## cubic CoSe2(001) slab (Fd-3m, cubic), 7.2 Å film
hybrid DFT (HSE06) results
calculated energy gap: 0.0 eV
experiment: bulk CoSe2 (phase not stated): band gap 0 eV (a metal, no gap)

## trigonal Sc2S3 (P-3m1, trigonal), isolated sheet, 1 layer
evGW0@r2SCAN results
calculated energy gap: 4.3 eV
experiment: bulk Sc2S3 (Fddd): band gap 2.8 eV

## monoclinic SnPtS4 (C2/m, monoclinic)
r2SCAN+D3(BJ) results
calculated energy gap: 1.4 eV

## monoclinic LuSbI6 (C2, monoclinic), isolated sheet, 1 layer
HISS results
calculated energy gap: 3.7 eV

## SnPbTe2, slab cut parallel to the (11-20) plane, about 9 Å thick ({110} on the underlying cubic axes), with Se for the outermost Te
DFT (r2SCAN) results
calculated energy gap: 0.8 eV

## Pb2SnSSe2 (Imm2), (100) surface, 4.2 Å film
hybrid DFT (HSE06) results
calculated energy gap: 2.0 eV

## HfS2 (R-3m)
HSEsol results
calculated energy gap: 1.7 eV
experiment: HfS2 (P-3m1): band gap 1.96 eV (n-type)

## tetragonal SnBe2SiP4(100) slab (I-4, tetragonal), 10.5 Å film
HISS results
calculated energy gap: 0.2 eV

## Zr3As2, slab cut parallel to the (001) plane, about 10 Å thick, with Hf for the outermost Zr
hybrid DFT (HSE06) results
calculated energy gap: 0.0 eV

## TaNi2P2, (11-20) film, about 15 Å thick (on the ordered crystal's own axes), with Pt for the outermost Ni
SCAN+rVV10 results
calculated energy gap: 0.0 eV

## MgCuAs (P3m1), (11-20) surface, 4.1 Å film
HSE12s results
calculated energy gap: 1.3 eV

## trigonal Bi2SmLi3 (P-3m1, trigonal)
hybrid DFT (HSE06) results
calculated energy gap: 0.0 eV

## tetragonal PdRuSc2 (P4/mmm, tetragonal)
r2SCAN+SOC results
calculated energy gap: 0.0 eV

## Nb4CoAs (P4/mcc)
hybrid DFT (HSE06) results
calculated energy gap: 0.0 eV

## Co3Fe2, slab cut parallel to the (0001) plane, about 10 Å thick ({111} on the underlying cubic axes)
DFT (LDA) results
remark: not the ground state
calculated energy gap: 0.0 eV

## RbAu3Si (R3m)
DFT (r2SCAN) results
calculated energy gap: 0.2 eV

## orthorhombic TaScN2O (Ima2, orthorhombic)
r2SCANh results
calculated energy gap: 1.9 eV

## BaSr8Ca4, (100) film, about 7 Å thick (on the ordered crystal's own axes), with Eu for the outermost Ca
DFT (r2SCAN) results
calculated energy gap: 0.0 eV

## cubic PbBa3O5 (P-43m, cubic)
hybrid DFT (HSE06) results
calculated energy gap: 1.9 eV

## Y3Sc2 (C2/c), (001) surface, 8.3 Å film
HISS results
calculated energy gap: 0.0 eV

## monoclinic PtSn2S6 (C2/m, monoclinic), isolated sheet, 2 layers
HSE06+D3 results
calculated energy gap: 2.4 eV

## orthorhombic ordered FeIn0.25Al0.75 (Pmmm, orthorhombic)
PBEsol+DMFT results
calculated energy gap: 0.0 eV

## BaMgAu2Zn, (100) film, about 9 Å thick, with Ag for the outermost Au
WC results
calculated energy gap: 0.0 eV

## Y4ScCu5 (P4/mmm), (110) surface, 7.2 Å film
DFT (PBEsol) results
calculated energy gap: 0.0 eV